compound & space group & system & theory & remark & result \\
\hline
C₁₈H₁₄O₂Se₂ & P1̄ & - & rVV10 & - & volume 11 Å³/atom \\
Cs2UI6 & P-3m1 & - & r2SCAN+SOC & doubtful & calculated band gap 0.0 eV \\
TiMgN₂ & R3̄m & - & DFT-PBEsol & - & formation energy -1.5 eV/atom \\
HfGaS2 & R-3m & - & MACE-MPA-0 (machine-learned potential) & - & elastic constant C44 5.89 GPa; Poisson's ratio (Hill average) 0.217 \\
antiperovskite SnSr₃O & - & - & SOGGA11-X & - & volume 27 Å³/atom \\
ordered GeSe₀.₅Te₀.₅ & - & two-dimensional structure & DFT (LDA) & - & electron affinity 4.0 eV \\
Mn2IrCo2CuAl2 & I222 & - & SevenNet-0 (machine-learned potential) & - & bulk modulus 151 GPa \\
Li4Co7O16 & P21 & - & DFT (r2SCAN) & - & shear modulus (Hill average) 57.46 GPa; Young's modulus (Hill average) 148.7 GPa; largest spin moment on one atom 2.761 μB; Poisson's ratio (Hill average) 0.294; longitudinal speed of sound in a polycrystal 6.614 km/s; transverse speed of sound in a polycrystal 3.572 km/s \\
beta-MoSi₂ & - & -3% uniaxial deformation along [0001] & Hartree-Fock & - & calculated smallest direct gap 6.022 eV \\
Ir₂SrO₆ & P3̄1m & - & DFT (r2SCAN) & - & volume 14 Å³/atom \\
SbGa₃Se₄Te₂ & Cm & - & DFT-PBEsol & - & calculated band gap 0.5 eV \\
HfCu6Sb & P4/mmm & - & DFT-PBEsol & - & formation energy 0.0 eV/atom \\
Sn₄HgPt₃Ba₂ & P4̄m2 & - & AM05 & - & volume 25 Å³/atom \\
AlNi₈ & I4/mmm & - & SCAN+rVV10 & doubtful: it includes the strain energy of another functional's geometry & formation energy -0.2 eV/atom \\
TaLuN₂O & P2₁/c & - & MACE-MPA-0 (machine-learned potential) & - & volume 13 Å³/atom \\
Ba2LaNbO6 & C2/m & +4.5% shear strain between [010] and [100] & hybrid DFT (HSE06) & - & mean distance to the nearest neighbour 2.172 Å; shortest distance from Ba to its first shell of neighbours 2.699 Å; longest distance from Ba to its first shell of neighbours 2.977 Å \\
PdSrF₅ & Immm & - & SevenNet-0 (machine-learned potential) & doubtful: it relaxed to a cell whose proportions differ from the given one's by over 8% & lowest optical phonon at the zone centre (negative if imaginary) -32.19 cm⁻¹ \\
ordered PbCd₃Se₂Te₁.₅S₀.₅ & Fmm2 & - & WC & - & calculated band gap 0.9 eV \\
Fe₃CrNb₄ & P4/mmm & - & PET-OMat-S (machine-learned potential) & without LO-TO splitting & highest zone-center phonon frequency 272 cm-1 \\
GaAuSc & Imm2 & - & PET-OMAD-S (machine-learned potential) & without LO-TO splitting & highest zone-center phonon frequency 252 cm-1 \\
NiMnSe₂O₈ & P3̄m1 & - & MACE-MPA-0 (machine-learned potential) & not the ground state & volume 14 Å³/atom \\
ordered Hf₀.₅Ti₀.₅NiCuIn & I4̄ & - & DFT-PBEsol & - & volume 15 Å³/atom \\
Al₂CdO₄ & Imma & - & hybrid DFT (HSE06) & - & mean electron effective mass 0.32 m_e \\
hexagonal GeO₂ & - & - & DFT-PBEsol & doubtful & hole mass (harmonic mean over directions) 5.256 m_e \\